compound  system  method  remark  Fermi contact term for ¹¹⁵In [MHz]  principal value of A(¹¹⁵In) with the smallest magnitude [MHz]  A_mid(¹¹⁵In) (hyperfine principal value of intermediate magnitude) [MHz]  ¹¹⁵In hyperfine coupling tensor principal component (largest in magnitude) [MHz]
reduced-density amorphous InGaZnO4 (ρ = 4.75 g cm⁻³)  In atom (neighbours O at 2.06, 2.06, 2.10, 2.16 and 2.35 Å; nearest metal Ga at 3.17 Å; 6.18 Å from the defect) at an O vacancy (charge +1; the missing O was bonded to 1 In, 1 Ga and 2 Zn; nearest metals Ga at 2.0 Å, In at 2.1 Å, Zn at 2.7 Å, Zn at 2.8 Å and In at 3.3 Å)  LAK on r2SCAN geometries  not checked against measurements; a learned potential made the glass; the isotropic part lacks core polarization; this form is never the stable one in HSE06  77.4  74.8  75.0  82.5
In-Ga-Zn oxide (amorphous, 4:2:3 metal atomic ratio)  In atom (neighbours O at 2.08, 2.08, 2.10, 2.18 and 2.26 Å; nearest metal Ga at 3.13 Å; 5.1 Å from the defect) at an O vacancy holding one H (charge 0; as H on metal; the missing O was bonded to 3 In and 1 Zn; nearest metals In at 1.9 Å, In at 2.4 Å, Zn at 2.5 Å, In at 2.6 Å and Zn at 3.6 Å)  r2SCAN  not checked against measurements; a learned potential made the glass; it may ionize in a larger cell; this method's Ga and In couplings were 30 to 70% too small in two measured radicals; the isotropic part lacks core polarization; this form is never the stable one in HSE06  149  146  146  155